Relaxed structures from a DFT study of Mn on Ge's site at the 30° Shockley partial in Ge (Fd-3m)

They can include metastable forms and reference structures, such as a clean host or a free molecule. Learned potentials proposed many of the starting structures, and made any amorphous part.

The defect in the dipole's cell (Ge575Mn, net moment 4.3 μB), relaxed in r2SCAN:
576
Lattice="21.4749 -19.7064 0.976 20.3655 19.7064 -0.8394 0 0 16.0607" pbc="T T T"
Ge 12.51 9.429 -0.344
Ge 28.772 10.248 -0.274
Ge 17.222 6.149 -0.166
Ge 26.497 6.957 -0.18
Ge 19.521 9.421 -0.155
Ge 26.472 9.408 -0.195
Ge 14.848 10.247 -0.224
Ge 14.867 12.72 -0.209
Ge 17.278 3.689 -0.094
Ge 24.25 3.682 -0.071
Ge 24.19 6.138 -0.132
Ge 19.544 6.961 -0.136
Ge 21.841 10.235 -0.149
Ge 21.847 12.695 -0.122
Ge 17.207 13.532 -0.136
Ge 24.163 13.513 -0.147
Ge 17.262 15.998 -0.057
Ge 24.202 15.971 -0.081
Ge 21.945 2.86 -0.049
Ge 19.608 16.812 -0.033
Ge 19.747 -0.416 0.089
Ge 15.199 0.406 0.074
Ge 22.047 0.403 0.069
Ge 12.934 -0.429 0.154
Ge 12.969 -2.901 0.288
Ge 26.894 -2.87 0.269
Ge 29.308 -6.975 0.419
Ge 31.633 -3.648 0.434
Ge 10.746 -6.304 0.463
Ge 31.629 -6.123 0.513
Ge 10.739 -3.896 0.459
Ge 8.409 -7.026 0.585
Ge 6.139 -2.895 0.698
Ge 33.941 -2.763 0.685
Ge 6.205 -0.409 0.873
Ge 3.949 0.428 0.973
Ge 41.284 -0.422 1.114
Ge 38.996 0.415 1.167
Ge 4.234 2.886 1.204
Ge 6.603 3.688 1.28
Mn 34.254 -0.406 1.365
Ge 6.649 6.155 1.368
Ge 34.576 3.74 1.51
Ge 34.584 6.183 1.548
Ge 8.998 6.943 1.578
Ge 11.344 10.28 1.634
Ge 13.71 6.14 1.742
Ge 29.965 7 1.686
Ge 29.945 9.441 1.701
Ge 9.601 -0.653 1.792
Ge 11.435 2.812 1.752
Ge 32.29 2.892 1.772
Ge 13.755 3.674 1.83
Ge 27.672 6.146 1.815
Ge 16.038 6.965 1.824
Ge 16.023 9.431 1.796
Ge 18.353 10.244 1.847
Ge 25.313 10.225 1.82
Ge 25.311 12.676 1.841
Ge 18.459 2.864 1.938
Ge 25.425 2.862 1.937
Ge 20.772 3.68 1.946
Ge 27.722 3.69 1.879
Ge 20.712 6.138 1.882
Ge 23.026 6.954 1.875
Ge 23 9.41 1.856
Ge 18.364 12.709 1.873
Ge 20.693 13.521 1.893
Ge 23.07 16.807 1.949
Ge 25.56 0.404 2.031
Ge 20.745 15.982 1.967
Ge 16.287 -0.42 2.135
Ge 23.257 -0.418 2.066
Ge 30.116 -0.383 2.076
Ge 11.749 0.385 2.134
Ge 18.587 0.408 2.094
Ge 18.765 -16.816 2.197
Ge 21.086 -15.986 2.174
Ge 21.068 -3.69 2.211
Ge 16.421 -2.877 2.227
Ge 23.382 -2.874 2.215
Ge 21.14 -13.527 2.254
Ge 16.523 -12.694 2.312
Ge 23.465 -12.71 2.266
Ge 16.524 -10.242 2.337
Ge 23.481 -10.247 2.299
Ge 18.836 -9.422 2.296
Ge 25.809 -9.436 2.343
Ge 18.812 -6.966 2.282
Ge 25.796 -6.971 2.324
Ge 14.172 -6.167 2.349
Ge 21.126 -6.148 2.27
Ge 14.127 -3.712 2.293
Ge 28.087 -3.686 2.319
Ge 28.124 -6.152 2.401
Ge 9.581 -3.01 2.432
Ge 30.403 -2.823 2.376
Ge 30.492 -10.277 2.507
Ge 11.897 -9.465 2.463
Ge 11.881 -7.025 2.482
Ge 32.832 -6.937 2.556
Ge 7.253 -6.22 2.61
Ge 32.301 0.534 2.555
Ge 35.167 -6.099 2.739
Ge 7.276 -3.78 2.652
Ge 35.176 -3.599 2.748
Ge 7.58 0.376 2.798
Ge 37.562 -2.854 2.916
Ge 2.833 -0.427 2.973
Ge 0.55 0.418 3.033
Ge 37.797 -0.387 3.15
Ge 35.541 0.543 3.268
Ge 7.803 2.824 3.269
Ge 35.718 2.966 3.513
Ge 10.177 6.084 3.622
Ge 33.434 7.003 3.576
Ge 10.174 3.586 3.684
Ge 31.118 3.862 3.71
Ge 31.099 6.273 3.704
Ge 12.511 6.945 3.721
Ge 12.512 9.431 3.669
Ge 28.79 10.232 3.738
Ge 17.216 6.143 3.848
Ge 26.509 6.962 3.829
Ge 26.478 9.415 3.817
Ge 14.843 10.267 3.781
Ge 14.852 12.749 3.788
Ge 14.95 2.855 3.882
Ge 28.881 2.877 3.887
Ge 17.272 3.681 3.923
Ge 24.257 3.679 3.94
Ge 24.201 6.137 3.88
Ge 19.539 6.958 3.879
Ge 19.52 9.42 3.856
Ge 21.842 10.236 3.864
Ge 21.854 12.697 3.888
Ge 17.198 13.541 3.875
Ge 24.175 13.513 3.864
Ge 17.241 16.007 3.946
Ge 24.224 15.974 3.927
Ge 28.895 0.406 4.036
Ge 21.952 2.862 3.964
Ge 19.589 16.815 3.982
Ge 19.795 -0.414 4.09
Ge 26.63 -0.42 4.101
Ge 15.075 0.402 4.122
Ge 22.095 0.405 4.071
Ge 22.222 -16.816 4.174
Ge 17.657 -15.951 4.236
Ge 24.56 -15.987 4.195
Ge 17.593 -3.696 4.234
Ge 24.56 -3.696 4.248
Ge 19.897 -2.871 4.207
Ge 12.768 -0.455 4.231
Ge 17.682 -13.503 4.302
Ge 24.622 -13.525 4.277
Ge 19.995 -12.69 4.27
Ge 26.961 -12.713 4.341
Ge 19.999 -10.235 4.302
Ge 22.317 -9.423 4.303
Ge 15.344 -6.975 4.345
Ge 22.294 -6.965 4.288
Ge 17.65 -6.151 4.291
Ge 24.614 -6.155 4.315
Ge 12.97 -2.904 4.309
Ge 26.875 -2.869 4.286
Ge 13.068 -10.271 4.438
Ge 26.988 -10.243 4.366
Ge 15.367 -9.426 4.355
Ge 29.335 -6.943 4.435
Ge 29.326 -9.428 4.486
Ge 10.699 -6.176 4.485
Ge 31.671 -6.076 4.527
Ge 10.682 -3.712 4.49
Ge 31.683 -3.578 4.456
Ge 8.406 -7.026 4.6
Ge 6.184 -2.926 4.703
Ge 34.075 -2.806 4.821
Ge 6.404 -0.459 4.818
Ge 4.103 0.408 4.934
Ge 32.276 0.658 5.063
Ge 41.211 -0.419 5.153
Ge 38.918 0.423 5.215
Ge 4.258 2.877 5.206
Ge 34.447 -0.375 5.271
Ge 6.618 3.68 5.274
Ge 6.66 6.151 5.372
Ge 34.58 3.814 5.525
Ge 34.587 6.239 5.578
Ge 9.004 6.942 5.587
Ge 11.345 10.28 5.648
Ge 32.285 3.018 5.656
Ge 29.958 7.009 5.75
Ge 29.944 9.447 5.743
Ge 11.405 2.793 5.781
Ge 13.738 3.655 5.85
Ge 13.7 6.128 5.761
Ge 27.663 6.154 5.837
Ge 16.03 6.96 5.834
Ge 16.019 9.43 5.8
Ge 25.312 10.221 5.834
Ge 18.464 2.863 5.949
Ge 27.711 3.699 5.885
Ge 20.715 6.139 5.893
Ge 23.029 6.953 5.884
Ge 23 9.408 5.868
Ge 18.352 10.241 5.856
Ge 18.368 12.706 5.876
Ge 25.306 12.671 5.861
Ge 20.698 13.52 5.9
Ge 30.232 -0.366 5.987
Ge 25.416 2.865 5.962
Ge 20.775 3.681 5.957
Ge 20.753 15.981 5.968
Ge 23.081 16.808 5.952
Ge 16.325 -0.421 6.1
Ge 23.219 -0.419 6.119
Ge 18.616 0.408 6.075
Ge 25.508 0.408 6.102
Ge 18.756 -16.813 6.227
Ge 21.081 -15.984 6.198
Ge 21.064 -3.69 6.23
Ge 16.425 -2.878 6.233
Ge 23.375 -2.874 6.235
Ge 21.136 -13.524 6.271
Ge 16.534 -12.677 6.327
Ge 23.461 -12.702 6.285
Ge 23.483 -10.24 6.315
Ge 18.839 -9.415 6.315
Ge 18.811 -6.962 6.303
Ge 25.805 -6.96 6.338
Ge 21.124 -6.147 6.29
Ge 14.133 -3.715 6.313
Ge 28.101 -3.664 6.33
Ge 11.578 0.358 6.255
Ge 16.528 -10.229 6.356
Ge 25.813 -9.426 6.361
Ge 11.885 -7.03 6.445
Ge 14.177 -6.17 6.357
Ge 28.137 -6.135 6.413
Ge 30.433 -2.805 6.396
Ge 30.495 -10.277 6.521
Ge 11.897 -9.467 6.45
Ge 32.834 -6.938 6.577
Ge 7.247 -6.226 6.631
Ge 9.549 -3.002 6.58
Ge 7.254 -3.789 6.7
Ge 35.177 -6.138 6.781
Ge 35.211 -3.663 6.855
Ge 2.898 -0.424 6.922
Ge 7.399 0.413 6.918
Ge 37.577 -2.873 6.953
Ge 0.609 0.418 6.993
Ge 37.746 -0.405 7.226
Ge 9.534 -0.649 7.253
Ge 7.768 2.846 7.302
Ge 35.445 0.452 7.374
Ge 35.659 2.918 7.5
Ge 10.168 6.087 7.64
Ge 33.428 7.027 7.606
Ge 10.156 3.593 7.705
Ge 31.154 3.719 7.735
Ge 31.134 6.176 7.725
Ge 12.505 6.942 7.736
Ge 12.512 9.427 7.683
Ge 26.496 6.959 7.849
Ge 26.471 9.41 7.835
Ge 14.851 10.243 7.798
Ge 28.772 10.249 7.756
Ge 14.874 12.715 7.812
Ge 14.965 2.854 7.894
Ge 28.869 2.896 7.897
Ge 17.28 3.688 7.933
Ge 17.223 6.147 7.857
Ge 24.189 6.14 7.898
Ge 19.545 6.961 7.891
Ge 19.521 9.421 7.869
Ge 21.843 10.234 7.878
Ge 21.848 12.694 7.903
Ge 17.215 13.522 7.888
Ge 24.165 13.512 7.88
Ge 24.203 15.97 7.945
Ge 29.054 0.446 7.996
Ge 21.943 2.862 7.982
Ge 24.248 3.684 7.959
Ge 17.276 15.984 7.964
Ge 19.618 16.809 7.994
Ge 19.744 -0.415 8.122
Ge 26.752 -0.41 8.085
Ge 15.201 0.405 8.104
Ge 22.043 0.405 8.104
Ge 22.239 -16.817 8.181
Ge 24.576 -15.99 8.198
Ge 19.887 -2.871 8.224
Ge 12.936 -0.43 8.184
Ge 17.616 -15.98 8.255
Ge 17.663 -13.521 8.321
Ge 24.629 -13.527 8.284
Ge 19.982 -12.703 8.288
Ge 26.969 -12.722 8.35
Ge 19.996 -10.243 8.317
Ge 22.315 -9.425 8.319
Ge 22.299 -6.964 8.303
Ge 17.639 -6.148 8.309
Ge 24.621 -6.149 8.329
Ge 17.584 -3.691 8.252
Ge 24.567 -3.688 8.261
Ge 12.969 -2.902 8.318
Ge 26.889 -2.865 8.3
Ge 26.989 -10.249 8.379
Ge 15.361 -9.426 8.375
Ge 15.333 -6.975 8.365
Ge 13.047 -10.237 8.463
Ge 29.326 -9.431 8.499
Ge 29.329 -6.946 8.452
Ge 10.747 -6.306 8.493
Ge 31.664 -6.088 8.549
Ge 10.74 -3.898 8.489
Ge 31.665 -3.591 8.489
Ge 8.409 -7.026 8.615
Ge 6.14 -2.898 8.726
Ge 34.04 -2.827 8.878
Ge 6.21 -0.411 8.896
Ge 3.956 0.428 8.992
Ge 41.303 -0.425 9.13
Ge 39.02 0.417 9.187
Ge 4.238 2.886 9.232
Ge 6.605 3.688 9.309
Ge 34.268 -0.385 9.383
Ge 6.651 6.155 9.397
Ge 34.569 3.767 9.552
Ge 34.585 6.206 9.587
Ge 8.998 6.941 9.607
Ge 29.956 7.015 9.728
Ge 29.941 9.452 9.74
Ge 11.347 10.271 9.663
Ge 9.6 -0.654 9.82
Ge 11.435 2.81 9.781
Ge 32.264 2.996 9.78
Ge 13.711 6.137 9.771
Ge 16.041 6.957 9.848
Ge 16.028 9.42 9.818
Ge 13.755 3.671 9.859
Ge 27.714 3.699 9.913
Ge 20.711 6.141 9.912
Ge 27.666 6.154 9.85
Ge 23.026 6.955 9.906
Ge 22.999 9.411 9.886
Ge 18.356 10.237 9.873
Ge 25.312 10.226 9.85
Ge 18.371 12.7 9.899
Ge 25.31 12.677 9.871
Ge 20.698 13.516 9.92
Ge 18.458 2.866 9.969
Ge 25.419 2.867 9.971
Ge 20.772 3.683 9.977
Ge 20.752 15.976 9.996
Ge 23.075 16.805 9.977
Ge 23.25 -0.416 10.103
Ge 30.098 -0.392 10.078
Ge 18.586 0.41 10.127
Ge 25.549 0.409 10.071
Ge 18.769 -16.817 10.229
Ge 21.09 -15.987 10.204
Ge 21.066 -3.689 10.241
Ge 23.378 -2.873 10.246
Ge 16.286 -0.418 10.167
Ge 11.749 0.383 10.163
Ge 21.141 -13.527 10.283
Ge 16.527 -12.688 10.347
Ge 23.467 -12.709 10.296
Ge 23.483 -10.246 10.329
Ge 18.837 -9.42 10.328
Ge 18.812 -6.965 10.313
Ge 21.125 -6.147 10.301
Ge 14.127 -3.71 10.324
Ge 28.085 -3.68 10.35
Ge 16.42 -2.875 10.258
Ge 16.525 -10.238 10.37
Ge 25.811 -9.433 10.374
Ge 25.799 -6.968 10.353
Ge 14.171 -6.165 10.382
Ge 28.128 -6.146 10.432
Ge 30.407 -2.823 10.428
Ge 32.254 0.636 10.414
Ge 30.493 -10.279 10.537
Ge 11.895 -9.458 10.502
Ge 11.879 -7.02 10.518
Ge 9.58 -3.011 10.462
Ge 32.841 -6.949 10.591
Ge 7.253 -6.221 10.642
Ge 7.275 -3.781 10.682
Ge 35.191 -6.163 10.788
Ge 7.578 0.374 10.827
Ge 35.237 -3.695 10.864
Ge 37.608 -2.896 10.958
Ge 2.851 -0.429 10.992
Ge 0.574 0.415 11.05
Ge 37.905 -0.438 11.183
Ge 35.645 0.388 11.301
Ge 7.802 2.822 11.299
Ge 35.703 2.874 11.501
Ge 33.436 7.001 11.62
Ge 10.173 3.583 11.714
Ge 10.176 6.079 11.651
Ge 31.097 6.282 11.743
Ge 12.512 9.42 11.7
Ge 31.111 3.874 11.759
Ge 12.51 6.937 11.75
Ge 14.852 10.23 11.812
Ge 28.788 10.234 11.777
Ge 14.873 12.697 11.829
Ge 14.949 2.856 11.913
Ge 28.877 2.886 11.918
Ge 17.215 6.144 11.88
Ge 24.199 6.14 11.913
Ge 19.538 6.959 11.91
Ge 26.506 6.966 11.865
Ge 19.52 9.42 11.889
Ge 26.476 9.418 11.85
Ge 21.841 10.236 11.896
Ge 21.854 12.697 11.921
Ge 17.21 13.514 11.909
Ge 24.174 13.513 11.896
Ge 21.952 2.864 11.996
Ge 17.271 3.682 11.954
Ge 24.257 3.682 11.976
Ge 17.262 15.975 11.997
Ge 24.224 15.974 11.96
Ge 19.603 16.804 12.016
Ge 19.794 -0.412 12.124
Ge 26.651 -0.415 12.127
Ge 22.094 0.407 12.107
Ge 28.922 0.414 12.065
Ge 22.227 -16.818 12.203
Ge 24.564 -15.988 12.223
Ge 19.896 -2.87 12.238
Ge 15.073 0.403 12.154
Ge 17.638 -15.986 12.264
Ge 17.673 -13.528 12.333
Ge 24.623 -13.526 12.307
Ge 19.987 -12.705 12.3
Ge 19.994 -10.245 12.331
Ge 22.313 -9.428 12.332
Ge 22.292 -6.969 12.317
Ge 17.65 -6.151 12.322
Ge 24.613 -6.156 12.344
Ge 17.593 -3.695 12.265
Ge 24.556 -3.696 12.275
Ge 12.969 -2.902 12.34
Ge 26.87 -2.867 12.315
Ge 12.766 -0.454 12.263
Ge 26.962 -12.716 12.37
Ge 26.987 -10.245 12.396
Ge 15.367 -9.425 12.388
Ge 15.344 -6.974 12.377
Ge 13.069 -10.271 12.475
Ge 29.326 -9.433 12.515
Ge 29.334 -6.949 12.465
Ge 10.697 -6.172 12.519
Ge 10.68 -3.709 12.522
Ge 31.69 -3.599 12.496
Ge 8.404 -7.024 12.636
Ge 31.672 -6.093 12.559
Ge 6.184 -2.926 12.734
Ge 34.087 -2.852 12.87
Ge 6.403 -0.459 12.851
Ge 4.101 0.406 12.967
Ge 32.35 0.613 12.988
Ge 41.263 -0.431 13.173
Ge 38.993 0.413 13.234
Ge 4.257 2.875 13.237
Ge 34.509 -0.431 13.304
Ge 6.617 3.677 13.304
Ge 6.658 6.147 13.402
Ge 34.603 3.745 13.547
Ge 34.598 6.189 13.601
Ge 9.002 6.936 13.616
Ge 32.303 2.968 13.666
Ge 11.342 10.268 13.677
Ge 11.404 2.794 13.812
Ge 13.699 6.127 13.793
Ge 29.963 6.999 13.794
Ge 16.021 9.423 13.842
Ge 29.945 9.441 13.78
Ge 13.737 3.655 13.882
Ge 27.716 3.698 13.923
Ge 20.713 6.14 13.925
Ge 27.665 6.152 13.87
Ge 16.031 6.956 13.871
Ge 23.027 6.954 13.917
Ge 22.998 9.41 13.901
Ge 18.353 10.237 13.893
Ge 25.31 10.222 13.868
Ge 18.37 12.701 13.92
Ge 25.304 12.673 13.894
Ge 20.699 13.518 13.936
Ge 30.288 -0.378 13.99
Ge 18.463 2.866 13.981
Ge 25.421 2.864 13.994
Ge 20.774 3.683 13.99
Ge 20.756 15.979 14.008
Ge 23.082 16.808 13.986
Ge 16.323 -0.42 14.131
Ge 23.233 -0.418 14.148
Ge 18.613 0.41 14.107
Ge 25.528 0.407 14.133
Ge 21.083 -15.986 14.225
Ge 18.763 -16.82 14.254
Ge 21.137 -13.526 14.301
Ge 23.461 -12.705 14.314
Ge 23.481 -10.243 14.344
Ge 18.838 -9.421 14.345
Ge 18.811 -6.966 14.333
Ge 21.123 -6.149 14.319
Ge 14.133 -3.714 14.344
Ge 21.065 -3.691 14.259
Ge 16.425 -2.877 14.264
Ge 23.377 -2.874 14.265
Ge 11.575 0.358 14.287
Ge 16.533 -12.69 14.356
Ge 16.527 -10.239 14.384
Ge 25.811 -9.43 14.391
Ge 25.802 -6.964 14.366
Ge 14.177 -6.169 14.388
Ge 28.132 -6.142 14.441
Ge 28.092 -3.67 14.352
Ge 30.423 -2.825 14.421
Ge 11.896 -9.467 14.483
Ge 11.884 -7.029 14.477
Ge 30.491 -10.285 14.551
Ge 32.83 -6.956 14.61
Ge 9.547 -2.999 14.612
Ge 7.244 -6.224 14.665
Ge 7.252 -3.787 14.733
Ge 35.184 -6.185 14.798
Ge 35.209 -3.732 14.888
Ge 37.573 -2.889 14.977
Ge 2.898 -0.423 14.962
Ge 0.608 0.414 15.037
Ge 7.394 0.414 14.953
Ge 37.811 -0.418 15.205
Ge 9.531 -0.647 15.286
Ge 7.766 2.847 15.334
Ge 35.524 0.345 15.435
Ge 35.679 2.838 15.526
Ge 33.437 7.003 15.625
Ge 10.155 3.593 15.737
Ge 10.167 6.087 15.671
Ge 31.19 3.659 15.778
Ge 31.152 6.132 15.754
Ge 12.504 6.944 15.769
Ge 14.964 2.855 15.925
Ge 28.885 2.884 15.926
Ge 29.104 0.437 16.025
Ge 26.787 -0.414 16.11
Ge 22.235 -16.82 16.213
Ge 24.571 -15.995 16.228
Ge 17.611 -15.989 16.281
Ge 24.624 -13.534 16.315
Ge 19.982 -12.707 16.318
Ge 19.996 -10.246 16.347
Ge 22.315 -9.427 16.349
Ge 22.299 -6.966 16.332
Ge 17.639 -6.151 16.338
Ge 17.585 -3.693 16.282
Ge 24.57 -3.689 16.29
Ge 19.888 -2.872 16.254
Ge 17.665 -13.531 16.35
Ge 26.962 -12.732 16.38
Ge 26.98 -10.263 16.408
Ge 15.361 -9.432 16.402
Ge 15.333 -6.98 16.393
Ge 24.622 -6.151 16.359
Ge 13.051 -10.254 16.485
Ge 29.312 -9.451 16.529
